Compound & Symmetry & System & Functional & Remark & Theoretical electronic band gap [eV] \\
\hline
BaSr2RhO5 & Immm & (100) surface, 5.7 Å film & HSE06 & doubtful & 1.32 \\
Rb2TeBr4I2 & #87 & - & HSE06 & - & 2.46 \\
Pd2Ga2Al & - & (10-10)-oriented film, around 11 Å in thickness, indices relative to the ordered structure's axes, outermost Ga exchanged for Zn & r²SCAN & - & 0.00 \\
Cu2SiS2Se & #44 & - & HSE06 & - & 1.37 \\
Y3Sc2GaSe6 & #8 & - & AM05 & - & 0.00 \\
NiGeO3 & #148 & - & HISS & - & 5.91 \\
(11-20) Zr10Ga6N surface & #162 & 8.1 Å thick film & r²SCAN & - & 0.00 \\
(100) La2AgCu surface & #31 & 7.0 Å thick film & r²SCAN & - & 0.00 \\
wolframite-type InVO4 & - & - & HSE06 & - & 3.11 \\
(11-20) Hf6ZrTi2 surface & #191 & 9.7 Å thick film & HSEsol & - & 0.00 \\
CdSnWO6 & P42nm & (100) surface, 4.8 Å film & HISS & - & 5.04 \\
PdZnF6 & #148 & - & PBEsol & - & 1.65 \\
Ni3In4 & C2/m & (001) surface, 4.9 Å film & PBEsol & - & 0.00 \\
(110) Co2AlSi surface & #225 & 7.9 Å thick film & WC & - & 0.00 \\
(001) BaYBi surface & #139 & 9.1 Å thick film & HSEsol & - & 0.00 \\
BeZnSiGeAs4 & C2 & - & HSE06 & - & 1.43 \\